First-principles data

Q: What does r2SCAN+rVV10 give for RhTeI (space group P63mc)?
A: The energy relative to the most stable decomposition products is 23 meV per atom.

Q: What does r2SCAN+rVV10 give for InTl2Br3 (space group Amm2)?
A: The energy relative to the most stable decomposition products is 9 meV per atom.